Relaxed structures from a DFT study of an ordered monolayer of the alkyne C12H5F17 (R-C≡CH → RCC* + ½ H2, R = 1H,1H,2H,2H-perfluorodecyl) on bare TiN(100)

They can include metastable forms, forms that only their symmetry keeps from distorting, and reference structures, such as a clean host or a free molecule. Many lattices were held, and may come from another functional. Learned potentials proposed many of the starting structures, and made any amorphous part.

A slab (24 C, 34 F, 8 H, 24 N and 24 Ti atoms), relaxed in rev-vdW-DF2 with the first 24 atoms held:
114
Lattice="4.9708 -3.3138 0 4.9708 7.4561 0 0 0 42" pbc="T T F"
N 2.485 -1.657 1
Ti 4.556 -1.243 1
N 0 0 1
Ti 2.071 0.414 1
N 4.142 0.828 1
Ti 6.213 1.243 1
N 1.657 2.485 1
Ti 3.728 2.9 1
N 5.799 3.314 1
Ti 7.87 3.728 1
N 3.314 4.971 1
Ti 5.385 5.385 1
Ti 2.485 -1.657 3.112
N 4.556 -1.243 3.112
Ti 0 0 3.112
N 2.071 0.414 3.112
Ti 4.142 0.828 3.112
N 6.213 1.243 3.112
Ti 1.657 2.485 3.112
N 3.728 2.9 3.112
Ti 5.799 3.314 3.112
N 7.87 3.728 3.112
Ti 3.314 4.971 3.112
N 5.385 5.385 3.112
N 2.489 -1.652 5.245
Ti 4.568 -1.235 5.25
Ti 2.075 0.426 5.248
N 5.8 3.314 5.242
Ti 7.892 3.723 5.224
Ti 5.372 5.403 5.226
N 0.004 0.006 5.262
N 4.144 0.829 5.262
Ti 6.21 1.232 5.256
N 1.659 2.486 5.26
Ti 3.721 2.89 5.253
N 3.31 4.965 5.259
Ti 2.501 -1.635 7.249
Ti 5.798 3.312 7.239
N 2.043 0.41 7.339
Ti 1.654 2.473 7.278
N 7.824 3.763 7.259
N 5.436 5.355 7.264
N 4.566 -1.269 7.351
N 6.22 1.251 7.399
Ti 8.313 1.701 7.369
N 3.736 2.909 7.391
Ti 4.939 7.405 7.449
Ti 4.167 0.849 7.509
C 9.225 3.074 9.29
C 3.881 0.552 9.565
C 8.563 2.15 9.814
H 2.984 3.487 10.309
C 3.301 0.045 10.532
H 6.75 1.428 10.636
C 7.834 1.21 10.675
H 7.019 5.949 11.155
C 2.486 -0.579 11.568
H 1.634 0.082 11.804
C 3.363 4.598 12.13
H 4.387 4.197 12.209
H 8.351 2.325 12.488
F 2.222 2.539 12.534
H 4.139 -1.515 12.672
C 3.238 -0.914 12.874
C 7.422 0.495 13.044
F 6.185 1.108 13.136
F 7.011 4.51 13.229
H 3.555 0.008 13.383
C 7.302 5.747 13.797
F 6.091 6.393 13.959
F 4.142 2.827 14.358
C 3.046 3.642 14.477
F 3.463 4.874 14.906
F 1.56 1.879 15.048
F 8.987 4.653 15.045
C 7.911 5.483 15.213
C 2.078 3.044 15.549
F 3.389 -0.773 15.702
F 6.035 0.62 15.748
F 6.398 3.721 15.758
C 6.941 4.862 16.279
F 5.945 5.763 16.514
F 3.726 1.807 16.753
C 2.746 2.735 16.937
F 8.57 3.554 17.438
F 3.307 3.891 17.405
F 1.162 1.056 17.538
C 7.613 4.499 17.655
C 1.746 2.193 18.021
F 3.231 -1.828 18.154
F 5.757 -0.178 18.234
F 6.061 2.789 18.264
C 6.615 3.944 18.74
F 5.629 4.863 18.942
F 3.395 0.928 19.209
C 2.41 1.851 19.403
F 2.963 2.993 19.912
F 0.94 0.073 20.023
F 8.275 2.72 19.953
C 7.277 3.632 20.132
C 1.419 1.272 20.468
F 5.347 -1.18 20.642
F 7.809 4.787 20.633
F 5.781 1.872 20.77
C 6.291 3.061 21.207
F 5.269 3.943 21.402
F 3.101 0.189 21.816
C 2.04 1.021 21.882
F 7.95 1.915 22.532
F 2.428 2.181 22.456
C 6.93 2.794 22.612
F 1.091 0.451 22.662
F 7.379 3.939 23.172
F 5.973 2.271 23.416

A slab (24 C, 34 F, 8 H, 24 N and 24 Ti atoms), relaxed in rev-vdW-DF2 with the first 24 atoms held:
114
Lattice="4.9708 -3.3138 0 4.9708 7.4561 0 0 0 42" pbc="T T F"
N 2.485 -1.657 1
Ti 4.556 -1.243 1
N 0 0 1
Ti 2.071 0.414 1
N 4.142 0.828 1
Ti 6.213 1.243 1
N 1.657 2.485 1
Ti 3.728 2.9 1
N 5.799 3.314 1
Ti 7.87 3.728 1
N 3.314 4.971 1
Ti 5.385 5.385 1
Ti 2.485 -1.657 3.112
N 4.556 -1.243 3.112
Ti 0 0 3.112
N 2.071 0.414 3.112
Ti 4.142 0.828 3.112
N 6.213 1.243 3.112
Ti 1.657 2.485 3.112
N 3.728 2.9 3.112
Ti 5.799 3.314 3.112
N 7.87 3.728 3.112
Ti 3.314 4.971 3.112
N 5.385 5.385 3.112
Ti 6.189 1.231 5.226
Ti 3.725 2.876 5.24
N 5.803 3.32 5.245
Ti 7.895 3.739 5.239
N 3.311 4.967 5.246
Ti 5.387 5.413 5.224
N 4.975 -3.306 5.254
N 2.486 -1.652 5.255
Ti 4.554 -1.241 5.252
N 6.624 -0.828 5.255
Ti 2.069 0.419 5.253
N 4.137 0.825 5.255
Ti 5.799 3.307 7.239
Ti 3.325 4.98 7.242
Ti 2.483 -1.649 7.271
N 4.554 -1.257 7.336
Ti 6.614 -0.823 7.273
N 2.079 0.424 7.347
N 6.232 1.257 7.322
N 5.386 5.363 7.313
N 3.725 2.914 7.378
N 7.859 3.729 7.373
Ti 4.139 0.86 7.501
Ti 9.926 4.132 7.498
C 4.455 0.686 9.55
C 5.142 7.112 9.555
C 4.968 0.205 10.567
C 5.499 6.614 10.628
H 5.37 -1.587 11.511
C 5.544 -0.51 11.695
H 6.641 -0.378 11.718
H 6.805 5.332 11.663
C 5.98 6.037 11.876
H 4.45 4.477 12.101
H 1.439 -0.621 12.507
C 4.875 5.314 12.68
H 4.065 6.018 12.922
H 3.879 0.138 12.967
C 4.947 -0.108 13.062
H 5.457 0.774 13.481
F 4.261 -2.312 13.592
F 6.339 3.731 13.69
C 5.064 -1.267 14.029
C 5.451 4.761 13.97
F 1.387 1.559 14.058
F 3.903 3.026 14.446
F 6.172 5.74 14.621
F 8.314 1.775 15.039
C 4.383 4.201 14.972
F 3.415 -0.314 15.423
C 4.65 -0.899 15.486
F 5.549 0.035 15.935
F 8.696 4.432 16.047
F 6.008 3.137 16.346
C 4.913 3.95 16.43
C 4.602 -2.085 16.511
F 0.879 0.68 16.576
F 3.484 2.098 16.93
F 5.287 5.154 16.953
C 3.883 3.305 17.426
F 2.8 4.131 17.514
F 2.901 -1.138 17.885
C 4.148 -1.683 17.961
F 5.017 -0.745 18.446
F 8.189 3.639 18.518
F 5.49 2.19 18.793
C 4.456 3.077 18.876
F 0.376 -0.128 19.043
C 9.075 4.572 18.978
F 2.881 1.359 19.427
F 4.926 4.265 19.358
C 3.409 2.523 19.911
F 2.407 3.439 20.055
C 8.639 4.974 20.432
F 7.42 5.584 20.376
F 4.582 -1.6 20.939
F 7.523 2.94 21.02
F 4.955 1.264 21.239
C 3.997 2.229 21.335
C 8.527 3.77 21.429
F 4.73 6.388 21.444
F 4.56 3.367 21.84
F 2.332 0.606 21.978
C 2.949 1.735 22.389
F 2.018 2.681 22.636
C 8.217 4.171 22.91
F 7.084 4.901 22.994
F 4.264 -2.58 23.45
F 3.607 1.467 23.543
F 8.054 3.035 23.629

A slab (24 C, 34 F, 8 H, 24 N and 24 Ti atoms), relaxed in rev-vdW-DF2 with the first 24 atoms held:
114
Lattice="4.9708 -3.3138 0 4.9708 7.4561 0 0 0 42" pbc="T T F"
N 2.485 -1.657 1
Ti 4.556 -1.243 1
N 0 0 1
Ti 2.071 0.414 1
N 4.142 0.828 1
Ti 6.213 1.243 1
N 1.657 2.485 1
Ti 3.728 2.9 1
N 5.799 3.314 1
Ti 7.87 3.728 1
N 3.314 4.971 1
Ti 5.385 5.385 1
Ti 2.485 -1.657 3.112
N 4.556 -1.243 3.112
Ti 0 0 3.112
N 2.071 0.414 3.112
Ti 4.142 0.828 3.112
N 6.213 1.243 3.112
Ti 1.657 2.485 3.112
N 3.728 2.9 3.112
Ti 5.799 3.314 3.112
N 7.87 3.728 3.112
Ti 3.314 4.971 3.112
N 5.385 5.385 3.112
N 4.973 -3.305 5.238
Ti 2.1 0.412 5.238
N 8.278 1.651 5.241
Ti 7.849 3.747 5.206
Ti 5.407 5.371 5.225
N 2.492 -1.653 5.255
Ti 4.554 -1.21 5.274
N 6.626 -0.827 5.283
N 4.144 0.831 5.291
Ti 6.185 1.243 5.277
Ti 3.734 2.872 5.259
N 5.797 3.309 5.26
Ti 8.273 1.657 7.231
N 7.915 3.699 7.235
Ti 9.935 4.141 7.224
N 2.029 0.351 7.26
N 3.763 2.966 7.308
N 5.333 5.419 7.27
N 4.55 -1.251 7.445
N 6.222 1.252 7.449
Ti 1.673 2.473 7.406
Ti 5.833 3.371 7.385
Ti 7.441 5.774 7.434
Ti 4.115 0.861 7.474
C 3.05 1.469 9.294
C 6.829 4.793 9.282
C 2.011 1.854 9.878
C 6.318 3.819 9.876
H 5.071 -2.097 10.515
H 4.926 2.39 10.603
H 6.632 1.962 10.82
C 5.889 -1.436 10.864
C 5.917 2.808 10.855
H 5.442 -0.433 10.975
H 2.128 0.519 12.068
C 1.462 1.382 12.222
C 5.889 3.4 12.278
H 5.088 4.153 12.368
H 6.844 3.894 12.514
H 2.054 2.176 12.7
F 9.702 3.928 12.702
F 4.556 1.543 12.953
C 5.348 -2.377 13.179
F 4.353 -1.428 13.309
F 6.741 1.439 13.315
C 5.658 2.307 13.298
F 1.85 -0.398 14.473
C 0.956 0.638 14.6
C 5.42 2.856 14.741
F 4.186 3.451 14.745
F 1.636 1.758 15.002
F 6.358 3.823 14.983
F 9.049 3.426 15.272
F 4.7 0.735 15.549
C 4.914 -3.053 15.729
C 5.503 1.788 15.885
F 4.176 -1.948 16.044
F 6.798 1.361 15.954
F 5.894 5.857 16.848
C 0.645 -0.277 17.033
F 1.813 0.394 17.231
C 5.079 2.302 17.305
F 3.784 2.728 17.251
F 5.884 3.354 17.622
F 8.413 3.779 18.032
F 4.235 0.283 18.21
C 9.721 4.022 18.331
F 6.419 0.64 18.41
C 5.186 1.226 18.447
F 4.876 -2.15 18.771
F 4.575 5.161 19.287
F 6.524 6.21 19.493
C 5.168 6.372 19.497
C 4.973 1.795 19.895
F 3.79 2.478 19.933
F 5.998 2.654 20.181
F 3.891 -0.14 20.81
F 8.442 4.074 20.851
C 4.743 6.892 20.913
F 6.105 -0.002 20.995
C 4.939 0.707 21.023
F 0.625 0.43 21.294
F 3.786 4.894 21.856
C 4.766 5.805 22.034
F 5.961 5.171 22.057
C 4.774 1.264 22.477
F 3.603 1.924 22.616
F 5.788 2.092 22.811
F 4.573 6.411 23.229
F 4.78 0.214 23.332

A slab (24 C, 34 F, 8 H, 28 N and 28 Ti atoms), relaxed in rev-vdW-DF2 with the first 28 atoms held:
122
Lattice="-5.7992 7.4561 0 -5.7992 -3.3138 0 0 0 42" pbc="T T F"
Ti -6.214 -1.243 1
N -4.142 -0.829 1
Ti -2.071 -0.414 1
N 0 0 1
N -6.628 0.828 1
Ti -4.557 1.243 1
N -2.485 1.657 1
N -9.113 2.485 1
Ti -7.042 2.9 1
N -4.971 3.314 1
Ti -2.9 3.728 1
Ti -9.527 4.556 1
N -7.456 4.971 1
Ti -5.385 5.385 1
N -6.214 -1.243 3.112
Ti -4.142 -0.829 3.112
N -2.071 -0.414 3.112
Ti 0 0 3.112
Ti -6.628 0.828 3.112
N -4.557 1.243 3.112
Ti -2.485 1.657 3.112
Ti -9.113 2.485 3.112
N -7.042 2.9 3.112
Ti -4.971 3.314 3.112
N -2.9 3.728 3.112
N -9.527 4.557 3.112
Ti -7.456 4.971 3.112
N -5.385 5.385 3.112
Ti -6.181 -1.237 5.233
Ti -2.107 -0.426 5.225
Ti -8.7 0.435 5.217
Ti -4.558 1.225 5.228
N -2.48 1.661 5.248
Ti -7.075 2.899 5.234
Ti -9.527 4.557 5.231
Ti -5.352 5.396 5.233
N -4.143 -0.831 5.252
N -0.009 -0.001 5.253
N -6.629 0.831 5.251
N -9.114 2.489 5.253
N -4.977 3.311 5.25
N -7.448 4.975 5.253
Ti -2.486 1.646 7.239
Ti -4.963 3.327 7.247
N -2.056 -0.405 7.341
Ti -6.637 0.834 7.258
N -2.897 3.703 7.312
Ti -11.586 4.143 7.254
N -9.527 4.541 7.332
Ti -7.472 4.974 7.255
N -6.229 -1.242 7.369
N -4.561 1.259 7.37
N -7.031 2.91 7.36
N -5.398 5.389 7.365
Ti -4.158 -0.802 7.486
Ti -9.112 2.483 7.493
C -3.99 -0.956 9.55
C -9.006 2.108 9.557
C -3.619 -1.408 10.637
C -8.835 1.486 10.611
H -2.845 2.943 11.582
H -8.57 4.402 11.574
H -6.41 0.924 11.666
H -7.052 6.58 11.74
C -8.586 0.709 11.82
C -8.916 5.418 11.845
C -7.203 1.036 12.422
C -7.765 6.217 12.498
H -3.927 -2.172 12.58
H -3.572 4.215 12.571
F -6.189 4.456 12.734
H -7.188 2.081 12.77
H -2.363 -0.364 13.034
F -6.462 -1.125 13.142
C -6.996 5.33 13.455
C -6.857 0.13 13.589
F -4.686 1.104 13.65
F -10.874 3.387 13.77
F -7.856 4.541 14.195
F -7.952 -0.069 14.403
C -5.72 0.723 14.476
C -6.093 6.096 14.47
F -4.303 -1.121 14.959
F -4.85 4.144 15.025
F -1.057 -0.387 15.055
F -6.234 1.845 15.064
C -5.122 -0.219 15.582
C -5.46 5.222 15.6
F -9 2.63 15.8
F -3.328 1.276 16.084
F -6.137 -0.895 16.194
F -6.457 4.786 16.425
C -10.185 2.642 16.477
C -4.305 0.538 16.693
F -10.562 3.936 16.685
F -2.878 -1.328 17.174
F -5.16 1.371 17.346
F -4.279 3.921 17.738
C -3.634 -0.373 17.779
F -7.667 1.477 17.909
C -4.183 5.273 17.88
F -1.496 0.622 18.133
F -8.276 3.584 18.27
F -4.624 -0.984 18.496
C -8.589 2.279 18.514
F -5.17 5.7 18.721
C -2.691 0.427 18.764
F -3.232 1.647 19.051
F -7.837 5.871 19.868
C -2.431 -0.303 20.122
C -8.507 2.046 20.059
F -6.444 0.811 20.205
F -6.309 3.007 20.177
F -5.941 -2.898 20.431
F -3.346 4.197 20.383
C -7.042 1.953 20.604
F -9.122 3.081 20.698
F -3.587 -0.326 20.849
C -1.345 0.359 21.035
F -1.721 1.61 21.386
F -7.078 1.967 21.956
F -1.227 -0.387 22.16

A slab (24 C, 34 F, 8 H, 28 N and 28 Ti atoms), relaxed in rev-vdW-DF2 with the first 28 atoms held:
122
Lattice="-5.7992 7.4561 0 -5.7992 -3.3138 0 0 0 42" pbc="T T F"
Ti -6.214 -1.243 1
N -4.142 -0.829 1
Ti -2.071 -0.414 1
N 0 0 1
N -6.628 0.828 1
Ti -4.557 1.243 1
N -2.485 1.657 1
N -9.113 2.485 1
Ti -7.042 2.9 1
N -4.971 3.314 1
Ti -2.9 3.728 1
Ti -9.527 4.556 1
N -7.456 4.971 1
Ti -5.385 5.385 1
N -6.214 -1.243 3.112
Ti -4.142 -0.829 3.112
N -2.071 -0.414 3.112
Ti 0 0 3.112
Ti -6.628 0.828 3.112
N -4.557 1.243 3.112
Ti -2.485 1.657 3.112
Ti -9.113 2.485 3.112
N -7.042 2.9 3.112
Ti -4.971 3.314 3.112
N -2.9 3.728 3.112
N -9.527 4.557 3.112
Ti -7.456 4.971 3.112
N -5.385 5.385 3.112
Ti -6.216 -1.246 5.234
Ti -2.058 -0.431 5.223
Ti -8.661 0.427 5.229
Ti -4.596 1.229 5.221
N -2.496 1.654 5.244
Ti -7.04 2.905 5.233
N -4.961 3.315 5.249
Ti -5.406 5.389 5.227
N -5.796 -3.312 5.263
N -4.144 -0.834 5.251
N -6.629 0.828 5.252
N -9.114 2.486 5.255
Ti -9.524 4.554 5.256
N -7.46 4.968 5.269
Ti -2.487 1.663 7.234
Ti -4.979 3.3 7.249
Ti -4.157 -0.839 7.252
N -2.127 -0.379 7.266
N -4.539 1.24 7.322
Ti -9.091 2.498 7.259
N -7.04 2.929 7.337
N -5.33 5.349 7.269
N -6.227 -1.255 7.388
N -2.901 3.723 7.376
N -9.525 4.552 7.424
Ti -5.833 7.41 7.371
Ti -6.627 0.808 7.484
Ti -7.434 5.016 7.451
C -6.76 6.032 9.3
C -6.399 1.148 9.535
C -6.126 6.964 9.844
H -10.243 4.867 10.224
C -6.035 1.76 10.544
C -5.397 -2.87 10.71
H -5.964 -1.93 10.838
H -5.31 3.548 11.367
H -3.61 1.547 11.665
C -5.579 2.525 11.695
H -10.513 2.933 11.966
C -10.88 3.963 12.087
F -8.603 4.645 12.081
C -4.373 1.858 12.395
H -6.399 2.644 12.421
F -2.878 3.698 12.741
H -5.979 7.242 12.724
F -4.31 -1.355 12.818
C -9.795 4.754 12.785
H -4.711 0.956 12.925
C -3.716 2.797 13.388
F -1.984 1.238 13.822
F -4.665 3.541 14.051
F -9.57 2.929 14.278
F -7.181 3.952 14.307
C -9.527 4.296 14.251
C -2.874 2.061 14.467
F -7.909 6.041 14.483
C -8.151 4.746 14.846
F -6.671 -0.011 14.861
F -4.741 -2.681 15.038
F -3.736 1.28 15.195
C -7.862 -0.338 15.455
F -8.551 0.811 15.695
C -8.057 4.64 16.405
F -5.914 5.689 16.36
F -1.411 0.996 16.63
F -5.973 3.494 16.696
C -7.577 -1.019 16.84
F -8.648 3.472 16.793
F -8.736 5.689 16.949
C -6.594 4.675 16.972
F -5.248 -0.664 17.107
F -6.594 1.04 17.554
F -2.927 2.325 17.577
C -6.443 -0.312 17.657
F -4.156 4.952 18.394
C -6.55 4.91 18.526
F -6.794 6.229 18.775
F -7.527 4.162 19.12
C -6.432 -0.68 19.188
C -5.183 4.528 19.186
F -5.121 3.174 19.313
F -4.391 0.571 19.367
F -1.054 1.348 19.356
F -4.275 -1.642 19.504
C -5.012 -0.548 19.841
F -7.302 0.147 19.84
F -10.512 3.154 20.533
C -4.964 5.144 20.608
F -3.903 4.538 21.188
C -5.02 -0.447 21.399
F -6.055 4.945 21.385
F -5.514 0.742 21.807
F -5.763 -1.442 21.937
F -3.75 -0.56 21.851

A slab (24 C, 34 F, 8 H, 28 N and 28 Ti atoms), relaxed in rev-vdW-DF2 with the first 28 atoms held:
122
Lattice="-5.7992 7.4561 0 -5.7992 -3.3138 0 0 0 42" pbc="T T F"
Ti -6.214 -1.243 1
N -4.142 -0.829 1
Ti -2.071 -0.414 1
N 0 0 1
N -6.628 0.828 1
Ti -4.557 1.243 1
N -2.485 1.657 1
N -9.113 2.485 1
Ti -7.042 2.9 1
N -4.971 3.314 1
Ti -2.9 3.728 1
Ti -9.527 4.556 1
N -7.456 4.971 1
Ti -5.385 5.385 1
N -6.214 -1.243 3.112
Ti -4.142 -0.829 3.112
N -2.071 -0.414 3.112
Ti 0 0 3.112
Ti -6.628 0.828 3.112
N -4.557 1.243 3.112
Ti -2.485 1.657 3.112
Ti -9.113 2.485 3.112
N -7.042 2.9 3.112
Ti -4.971 3.314 3.112
N -2.9 3.728 3.112
N -9.527 4.557 3.112
Ti -7.456 4.971 3.112
N -5.385 5.385 3.112
Ti -6.179 -1.241 5.237
Ti -2.105 -0.425 5.233
Ti -8.698 0.432 5.227
Ti -4.555 1.222 5.218
Ti -7.075 2.894 5.234
N -4.976 3.31 5.248
Ti -9.528 4.557 5.231
Ti -5.35 5.397 5.222
N -4.142 -0.832 5.255
N -0.008 -0.004 5.253
N -6.627 0.827 5.252
N -2.479 1.661 5.251
N -9.113 2.489 5.251
N -7.448 4.973 5.253
Ti -2.492 1.645 7.246
Ti -4.97 3.325 7.239
Ti -6.62 0.825 7.258
N -4.56 1.269 7.313
Ti -11.583 4.14 7.256
N -9.528 4.571 7.337
Ti -7.468 4.971 7.252
N -5.404 5.376 7.333
N -6.224 -1.252 7.363
N -2.057 -0.417 7.365
N -7.03 2.899 7.376
N -2.897 3.712 7.364
Ti -4.144 -0.826 7.496
Ti -9.104 2.464 7.484
C -9.334 2.552 9.544
C -4.239 -0.446 9.563
C -4.446 0.203 10.595
C -9.711 2.852 10.679
H -5.215 1.973 11.413
H -6.498 6.229 11.631
C -4.777 1.018 11.76
C -10.157 3.293 11.989
H -10.219 4.397 11.981
H -6.629 -0.089 12.104
H -3.869 1.276 12.332
C -5.731 6.02 12.395
H -5.664 4.929 12.526
C -5.779 0.3 12.688
H -9.409 3.026 12.755
H -5.292 -0.553 13.179
F -7.067 2.243 13.156
F -0.521 0.559 13.525
F -2.754 -0.732 13.713
C -6.339 1.223 13.749
C -6.159 6.65 13.702
F -8.421 0.128 14.07
F -7.58 4.776 14.112
C -7.488 6.119 14.339
F -5.33 1.829 14.473
F -5.158 6.481 14.639
C -7.278 0.483 14.753
F -6.639 -0.655 15.156
F -8.04 2.533 15.729
C -7.574 6.375 15.884
C -7.686 1.254 16.047
F -9.576 5.086 16.03
F -1.34 0.187 16.133
F -3.957 -0.161 16.199
F -4.251 4.306 16.242
C -3.193 -1.243 16.529
F -6.738 5.483 16.492
F -2.996 2.54 16.719
C -3.086 3.898 16.821
F -6.598 1.291 16.872
F -5.469 -1.881 18.106
C -3.129 -1.353 18.097
C -8.916 0.95 18.347
F -8.405 4.887 18.425
F -8.592 2.265 18.498
F -5.096 2.916 18.476
F -2.3 -0.375 18.569
C -4.518 -1.206 18.815
F -5.306 5.107 18.771
F -4.849 0.116 18.851
F -7.979 0.188 18.986
C -4.516 4.024 19.022
F -10.248 4.333 20.247
C -4.509 -1.761 20.282
F -6.887 -1.84 20.557
C -4.445 3.816 20.57
F -6.761 3.187 20.691
F -3.963 2.567 20.829
F -3.404 -1.281 20.929
C -5.758 -1.391 21.146
F -9.397 1.429 21.113
F -5.855 -0.059 21.34
C -5.824 3.949 21.299
F -6.245 5.231 21.319
F -5.633 -1.991 22.355
F -5.683 3.524 22.577

A slab (12 C, 17 F, 4 H, 16 N and 16 Ti atoms), relaxed in rev-vdW-DF2 with the first 16 atoms held:
65
Lattice="5.7992 3.3138 0 -4.9708 3.3138 0 0 0 42" pbc="T T F"
N 0 0 1
N -2.485 1.657 1
Ti -0.414 2.071 1
N 1.657 2.485 1
Ti 3.728 2.9 1
Ti -2.9 3.728 1
N -0.828 4.142 1
Ti 1.243 4.556 1
Ti 0 0 3.112
Ti -2.485 1.657 3.112
N -0.414 2.071 3.112
Ti 1.657 2.485 3.112
N 3.728 2.9 3.112
N -2.9 3.728 3.112
Ti -0.828 4.142 3.112
N 1.243 4.557 3.112
Ti -0.438 2.061 5.23
N 1.653 2.48 5.25
Ti 3.727 2.93 5.227
Ti -2.901 3.7 5.235
Ti 1.265 4.567 5.236
N -0.001 0.001 5.251
N -2.487 1.659 5.253
N -0.826 4.149 5.251
Ti 1.668 2.496 7.245
Ti -0.833 4.131 7.244
N -0.4 2.08 7.348
N 3.728 2.877 7.329
Ti 5.791 3.318 7.264
N -2.901 3.741 7.384
N 1.227 4.556 7.37
Ti -2.493 1.668 7.488
C 3.45 4.717 9.556
C 3.695 4.203 10.652
H 2.624 1.847 11.382
H 4.922 2.954 11.813
C 3.966 3.503 11.899
C 2.83 2.51 12.238
H 1.906 3.059 12.478
H 4.091 4.217 12.731
F -3.314 3.225 12.951
F -0.716 4.107 13.069
C -1.757 4.955 13.418
C -2.929 4.076 13.961
F 0.994 1.598 14.237
F 3.67 2.427 14.458
F 1.62 4.79 14.82
F -1.587 2.373 14.943
C -2.614 3.225 15.242
C 1.984 5.685 15.788
F 0.939 6.522 16.04
F -2.214 4.073 16.233
F 0.726 3.14 16.706
F 3.355 4.055 16.874
C 2.305 4.891 17.111
C 1.109 4.036 17.664
F 0.065 4.872 17.936
F -3.141 2.475 18.079
F -0.197 1.483 18.65
F 2.445 2.352 18.725
C 1.432 3.231 18.97
C 0.234 2.399 19.543
F -0.798 3.199 19.887
F 1.823 4.096 19.953
F 0.665 1.75 20.651

A slab (12 C, 17 F, 4 H, 16 N and 16 Ti atoms), relaxed in rev-vdW-DF2 with the first 16 atoms held:
65
Lattice="5.7992 3.3138 0 -4.9708 3.3138 0 0 0 42" pbc="T T F"
N 0 0 1
N -2.485 1.657 1
Ti -0.414 2.071 1
N 1.657 2.485 1
Ti 3.728 2.9 1
Ti -2.9 3.728 1
N -0.828 4.142 1
Ti 1.243 4.556 1
Ti 0 0 3.112
Ti -2.485 1.657 3.112
N -0.414 2.071 3.112
Ti 1.657 2.485 3.112
N 3.728 2.9 3.112
N -2.9 3.728 3.112
Ti -0.828 4.142 3.112
N 1.243 4.557 3.112
N -0.001 0 5.245
N -2.485 1.656 5.247
Ti -0.396 2.097 5.222
Ti 1.233 4.527 5.218
N 1.66 2.483 5.273
Ti 3.709 2.87 5.255
Ti -2.884 3.757 5.252
N -0.831 4.144 5.269
Ti -4.968 3.313 7.235
Ti 3.314 4.966 7.244
N -0.45 2.025 7.264
N 1.273 4.606 7.256
Ti 1.624 2.506 7.441
N 3.732 2.904 7.429
N -2.903 3.722 7.43
Ti -0.801 4.12 7.388
C 0.614 3.188 9.298
C -0.286 3.872 9.835
H 2.975 1.796 10.12
H 5.255 3.007 10.718
C -1.166 4.669 10.7
F 3.224 4.394 11.012
C -0.386 5.793 11.417
H -1.639 4.018 11.452
C 3.642 3.516 12.002
H 0.24 5.362 12.212
F 2.502 2.923 12.51
F -0.461 1.74 12.615
F -3.057 2.864 12.986
C -1.512 1.042 13.151
C -2.465 2.036 13.905
F 4.779 3.474 14.08
F -0.822 3.711 14.356
F 2.362 4.621 14.521
F 1.71 1.46 14.9
C -1.754 2.934 14.986
C -2.721 3.888 15.786
F -1.123 2.114 15.875
F -3.723 3.148 16.345
F -0.959 5.38 16.428
F 1.513 3.302 16.776
C -2.022 4.695 16.942
C 2.014 2.407 17.675
F -1.567 3.809 17.878
F 0.979 1.732 18.255
F 3.705 4.01 18.291
C 2.713 3.248 18.797
F 1.784 4.063 19.352
F 3.22 2.453 19.765

A slab (12 C, 17 F, 4 H, 16 N and 16 Ti atoms), relaxed in rev-vdW-DF2 with the first 16 atoms held:
65
Lattice="4.9708 -3.3138 0 3.3138 4.9708 0 0 0 42" pbc="T T F"
N 2.485 -1.657 1
Ti 4.556 -1.243 1
N 0 0 1
Ti 2.071 0.414 1
N 4.142 0.828 1
Ti 6.213 1.243 1
N 1.657 2.485 1
Ti 3.728 2.9 1
Ti 2.485 -1.657 3.112
N 4.556 -1.243 3.112
Ti 0 0 3.112
N 2.071 0.414 3.112
Ti 4.142 0.828 3.112
N 6.213 1.243 3.112
Ti 1.657 2.485 3.112
N 3.728 2.9 3.112
Ti 4.579 -1.239 5.247
Ti 2.065 0.438 5.248
N 4.141 0.828 5.25
Ti 6.218 1.219 5.243
Ti 3.704 2.895 5.24
N 4.97 -3.314 5.25
N 2.485 -1.656 5.252
N 1.655 2.484 5.257
Ti 2.489 -1.652 7.241
Ti 4.142 0.832 7.265
N 3.751 2.901 7.342
Ti 3.309 4.962 7.27
N 4.544 -1.247 7.39
N 2.072 0.401 7.389
N 6.204 1.264 7.351
Ti 6.621 -0.834 7.496
C 1.863 2.738 9.561
C 2.233 3.155 10.662
H 3.943 -2.513 11.339
C 2.698 3.698 11.931
H 3.802 3.761 11.928
C 7.081 1.789 12.199
H 5.996 1.716 12.365
H 2.426 3.025 12.763
F 4.232 -0.196 13.063
F 0.782 1.023 13.141
C 4.422 -2.551 13.41
F 2.421 -1.291 13.738
C 3.78 -1.204 13.884
F 7.707 1.544 14.482
F 2.743 1.13 14.985
C 4.076 -0.828 15.374
F 4.883 1.413 15.46
F 5.391 -1.068 15.645
C 3.775 0.671 15.746
F 3.31 -1.635 16.161
F 3.089 3.191 16.858
C 3.394 0.855 17.261
F 2.092 0.478 17.418
C 3.576 2.32 17.791
F 4.186 0.04 18.016
F 4.911 2.542 17.963
F 7.8 1.68 18.935
F 6.492 -0.787 18.998
C 2.871 2.601 19.157
C 3.179 4.003 19.783
F 3.266 1.651 20.058
F 4.485 4.129 20.098
F 7.422 0.813 20.919
